Simulation summary

clean Cu(111), surface Cu atom (bonded to 9 Cu, and to 2 Si of the adsorbate; 0.1 Å above the adsorbate-free surface's top heavy atom) beside intact adsorbed Si2H6, surface coverage 1.14 nm⁻² / r2SCAN ΔSCF on r2SCAN+rVV10 geometries (remark: its lab check passed, but had no case like this; partly dissociated, with a bond stretched by over 18%; at best metastable, as a reacted form is lower) / EB(Cu 2p3/2) (EF = 0, calibrated to one experimental line): 933.50 eV / Cu 2p3/2 binding energy shift relative to the substrate peak: 0.70 eV / Cu 2p3/2 initial-state shift vs. the substrate line: 0.98 eV / relaxation contribution to the Cu 2p3/2 chemical shift with respect to the substrate peak: -0.28 eV